Calculated properties

DD-PBE0 on HSE06 geometries gives a germanium dopant on an aluminum site neighboring a silicon dopant on an aluminum site in α-Al2O3 (space group R-3c, No. 167) (charge +1, spin 1/2, about C1 symmetry, nucleus: Si with 6 O at 1.73 to 1.88 Å, part of the defect, 3.69 Å from the atom with the most spin) (remark: this charge is never the stable one; the isotropic part lacks core polarization) an isotropic HFCC of ²⁹Si of -14.1 MHz and an anisotropic ²⁹Si hyperfine constant b (A∥ = a + 2b) of -0.78 MHz. PBEsol on HSE06 geometries gives a rhenium dopant on a silicon site in 4H-SiC (4H polytype, charge +2, spin 1/2, on the quasi-cubic site of Si, about C1 symmetry, nucleus: Si with 4 C at 1.86 to 1.92 Å, 3.15 Å from the atom with the most spin, mean of 2 alike) (remark: the isotropic part lacks core polarization) an isotropic HFCC of ²⁹Si of -25.6 MHz and an anisotropic ²⁹Si hyperfine constant b (A∥ = a + 2b) of -2.69 MHz. DFT-HSE06 predicts that a carbon dopant on an oxygen site neighboring potassium at an interstitial site in alpha-quartz SiO2 (space group P3221, No. 154) (charge 0, spin 1/2, about C1 symmetry, nucleus: Si with 3 O at 1.61 to 1.62 Å and 1 C at 1.82 Å, 1.82 Å from the atom with the most spin) (remark: the isotropic part lacks core polarization) has an isotropic HFCC of ²⁹Si of 44.5 MHz and an anisotropic ²⁹Si hyperfine constant b (A∥ = a + 2b) of -1.15 MHz. DFT-HSE06 predicts that an aluminum dopant on a hafnium site neighboring a silicon dopant on a hafnium site in o-HfO2 (space group Pca21, No. 29) (charge 0, spin 1/2, about C1 symmetry, nucleus: Si with 4 O at 1.64 to 1.67 Å, part of the defect, 2.82 Å from the atom with the most spin) (remark: a lower, rearranged state exists; the electron may be partly the host's own; the isotropic part lacks core polarization) has an isotropic HFCC of ²⁹Si of 3.16 MHz and an anisotropic ²⁹Si hyperfine constant b (A∥ = a + 2b) of -0.34 MHz. PBEsol on HSE06 geometries predicts that a substitutional magnesium atom neighboring a substitutional silicon atom in cubic diamond (C) (charge -1, spin 1/2, about Cs symmetry, nucleus: Si with 4 C at 1.83 to 1.94 Å and 1 Mg at 2.22 Å, part of the defect, 1.94 Å from the atom with the most spin) (remark: the isotropic part lacks core polarization) has an isotropic HFCC of ²⁹Si of -3.73 MHz and an anisotropic ²⁹Si hyperfine constant b (A∥ = a + 2b) of -3.17 MHz. DFT-HSE06 gives antisite silicon on the hafnium sublattice neighboring hydrogen at an interstitial site in hafnon (HfSiO4) (charge 0, spin 1/2, about C1 symmetry, nucleus: Si with 3 O at 1.68 to 1.74 Å, part of the defect and with the most spin) (remark: this charge is never the stable one; the isotropic part lacks core polarization) an isotropic HFCC of ²⁹Si of -2046 MHz and an anisotropic ²⁹Si hyperfine constant b (A∥ = a + 2b) of -57.0 MHz. r2SCAN on HSE06 geometries gives Si on Y's site next to a vacancy of O in cubic Y2O3 (space group Ia-3) (charge +2, spin 1/2, on the Y site with 6 O at a mean 2.28 Å, about C1 symmetry, nucleus: Si with 4 O at 1.68 to 1.69 Å, part of the defect, 3.74 Å from the atom with the most spin) (remark: the isotropic part lacks core polarization) an isotropic HFCC of ²⁹Si of 2.22 MHz and an anisotropic ²⁹Si hyperfine constant b (A∥ = a + 2b) of -0.30 MHz. PBEsol on HSE06 geometries predicts that Al on Si's site next to B on Si's site in Si2N2O (space group Cmc21) (charge +1, spin 3/2, about C1 symmetry, nucleus: Si with 1 O at 1.61 Å and 3 N at 1.69 to 1.78 Å, 1.78 Å from the atom with the most spin) (remark: the isotropic part lacks core polarization) has an isotropic HFCC of ²⁹Si of 8.38 MHz and an anisotropic ²⁹Si hyperfine constant b (A∥ = a + 2b) of -0.09 MHz.